First-principles data

Calculations on the (010) surface of IrNiSi2 (Pmc2_1) (12.0 Å slab) with GGA-PBE yield a WF of 4.66 eV. Calculations on the (11-20) surface of CrMo3C2N2 (P-6m2) (7.1 Å slab) with GGA-PBEsol (remark: doubtful) yield a WF of 4.11 eV. With WC, we obtain for the (11-20) surface of CoAg (P-6m2) (8.0 Å film) a magnetization M of 0.84 μ_B/atom. Calculations on YNi5 (P6/mmm) with SevenNet-l3i5 (machine-learned potential) yield a ΔEf of -0.34 eV/atom. Experimentally, it has a formation enthalpy of -0.353 eV/atom (298 K, aluminium solution calorimetry). With MACE-MPA-0 (machine-learned potential), we obtain for PbCdTe2 (R-3m) a ΔEf of -0.37 eV/atom. With r2SCAN meta-GGA, we obtain for a neutral vacancy on the nickel sublattice in CoNiSi4 (Fddd) (24-atom host supercell, chemical potentials taken from the elemental phases) (remark: doubtful: it includes the strain energy of another functional's geometry) a formation enthalpy of 2.95 eV. With SCAN, we obtain for the (11-20) surface of hexagonal-diamond germanium (P6_3/mmc) (4.1 Å layer with hydrogen surface passivation) a CBM depth below vacuum of 2.69 eV. Calculations on the (101) surface of SnSi2 (I4_1/amd) (8.0 Å layer with hydrogen surface passivation) with PBE0 yield a calculated minimum direct band gap of 2.205 eV. With PET-OMAD-S (machine-learned potential), we obtain for the (11-20) surface of Ga2NAs (R3m) (5.4 Å film) an E_surf of 0.50 J/m². Calculations on a neutral oxygen self-interstitial in lanthanum dititanate (Cmc2_1) (44-atom host supercell, chemical potentials taken from the elemental phases) with GGA-PBEsol yield a formation enthalpy of 1.01 eV. Calculations on BaPbS2 (P2_1/c) with DFT-LDA yield a ΔEf of -1.54 eV/atom. Calculations on the (010) surface of Cd2ZnS2Se (Imm2) (6.1 Å film) with GGA-PBEsol yield an E_surf of 0.47 J/m².